Calculated properties

Within GGA-PBEsol, the copper zinc germanide Cu6ZnGe (P-6m2) is found to have a calculated band-gap energy of 0.00 eV.
Within HSE, NaBeSb (P4/nmm) (on the lattice of NaBeAs) is found to have a calculated band-gap energy of 0.84 eV.
Within HSE, Pb6S5Te (C2/m) is found to have a calculated band-gap energy of 0.91 eV.
TaPdRhAl intermetallic (I4/mmm) was studied in optB88-vdW, where its calculated band-gap energy equals 0.00 eV.